According to DFT-PBEsol, Mg3Hg5S8 (space group R3m) (at 2 GPa) has an electron effective mass m* of 0.06 m0.
According to DFT-PBEsol, monoclinic MgZn₅STe₃Se₂ (space group Pm) has an electron effective mass m* of 0.11 m0.
At the BLYP level, Cs2NbO3F (space group I4mm) (on the lattice of Rb2NbO3F) (remark: doubtful) shows an electron effective mass m* of 0.45 m0.
According to mBEEF, trigonal ScBiGa₂O₆ (space group P3̄) (fixed YScGa₂O₆ cell) has an electron effective mass m* of 1.05 m0.
According to DFT-PBEsol, RbLiCuP (space group P21/m) has an electron effective mass m* of 0.28 m0.
At the mBJ level, monoclinic ordered Sr₀.₂₅Ca₀.₇₅O₃ (space group C2) (remark: doubtful) shows an electron effective mass m* of 1.87 m0.
At the rev-vdW-DF2 level, cubic BaSrZrTiO₆ (space group F4̄3m) ([001] axis strained uniaxially by +3%) shows an electron effective mass m* of 0.61 m0.
According to PBEsol+D3, orthorhombic Na₂SiAsP (space group Ima2) has an electron effective mass m* of 0.58 m0.
According to BEEF-vdW, n-decane (C₁₀H₂₂) (P = 1 GPa) (remark: doubtful) has an electron effective mass m* of 0.89 m0.
At the optB88-vdW level, orthorhombic CsPo (space group Pbam) (+3% (001) biaxial strain) shows an electron effective mass m* of 0.69 m0.
At the TASK level, 4H-silicon carbide (shear strain of +1.5% between the [11̄00] and [112̄0] directions) shows an electron effective mass m* of 0.33 m0. In experiments on unstrained SiC (4H, P63mc), the electron mass is 0.36 m_e (300 K).
At the DFT-r2SCAN level, monoclinic Tl₂Cu₂ZrSe₄ (space group C2/m) (remark: doubtful: the gap is so narrow that the bands may be inverted) shows an electron effective mass m* of 0.34 m0.